Simulation summary

At the DFT-r2SCAN level, Cl substituting for Co at the coincidence interface of B20 CoSi(001) with Ta-terminated WC-type TaN(0001) (on the most strongly compressed Co site, 1.54 nm²/solute, 8:21 matched surface cells, rotated 0°, TaN strained by -0.5%/-1.5%) (remark: not checked against measurements; an idealized interface, with no sites tried inside the TaN; the host has moments that may be an artifact; the interface was relaxed in a higher electronic state; the solute relaxes over 1 Å off that site) shows a segregation energy from a substitutional site in bulk CoSi (negative if bound) of -1.58 eV.
At the rev-vdW-DF2 level, Si substituting for Co at the coincidence interface of B20 CoSi(001) with two sheets of graphene (one antisite defect per 0.77 nm², 4:15 surface-cell match, 15° rotation, graphene strains of 0.8% and -3%) (remark: not checked against measurements; an idealized interface, with no sites tried inside the graphene; the interface was relaxed in a higher electronic state) shows a segregation energy from a substitutional site in bulk CoSi (negative if bound) (most stable site) of -2.46 eV.
According to DFT-r2SCAN, Cl substituting for Co at the coincidence interface of B20 CoSi(001) with O-terminated α-quartz SiO2(0001) (substituting for Co 0.7 Å from the interface plane, towards the SiO2, one solute atom per 1.54 nm², matched at 8:7 surface cells, rotated by 0°, SiO2 strained by 2.9% and 1.8%) (remark: not checked against measurements; an idealized interface, with no sites tried inside the SiO2; the partner has distorted; the host has moments that may be an artifact; the interface was relaxed in a higher electronic state; the solute relaxes over 1 Å off that site) has a segregation energy from a substitutional site in bulk CoSi (negative if bound) of -6.52 eV.